Na2Pd(NO3)4 [P21/c] was studied in r2SCAN, where its elastic constant C44 equals 11.3 GPa, its elastic constant C55 equals 8.2 GPa, its elastic constant C66 equals 14.5 GPa, its elastic constant C15 equals 3.7 GPa, its elastic constant C25 equals 2.2 GPa and its elastic constant C35 equals -5.2 GPa.
BaRh3BAs [No. 63] was studied in r2SCAN, where its imaginary dielectric function ε_2 (interband only) at 0.5 eV equals 15, its imaginary dielectric function ε_2 (interband only) at 0.75 eV equals 18, its imaginary dielectric function ε_2 (interband only) at 1 eV equals 23, its imaginary dielectric function ε_2 (interband only) at 1.25 eV equals 28, its imaginary dielectric function ε_2 (interband only) at 1.5 eV equals 25 and its imaginary dielectric function ε_2 (interband only) at 2 eV equals 21.